{"formula": "yttrium platinum germanide (YPt2Ge2)", "sg": "#129", "case": "12 GPa", "xc": "HSE06", "atomic volume [Å³ per atom]": 16.9}